AlMn$_2$Si (space group I4/mmm), (100) slab, 5.6 Å film | PBEsol | vacuum work function: 4.6 eV
Au$_3$GaSn (space group P2$_1$/m), (010) slab, 8.4 Å film | r²SCAN+SOC | vacuum work function: 4.7 eV
rutile-type IrO$_2$, (101) slab, 5.2 Å film | r²SCAN+D3(BJ) | vacuum work function: 5.4 eV
Ag4CuIn (space group P3m1), (11-20) surface, 5.9 Å film | AM05 | vacuum work function: 4.0 eV
CaMgPd, film, in (100) orientation,, about 14 Å thick, with Sn for the outermost Mg | r²SCAN | vacuum work function: 4.0 eV
AlCo$_3$Ga$_2$ (space group P4/mmm), (110) slab, 8.0 Å film | HSE06 | vacuum work function: 4.8 eV
PdPt$_2$Si$_4$ (space group R$\bar{3}$m), (11$\bar{2}$0) slab, 9.6 Å film | PBEsol | vacuum work function: 4.9 eV
Ni$_7$Pt$_3$ (space group Pmm2), (110) slab, 4.2 Å film | PBEsol | vacuum work function: 5.4 eV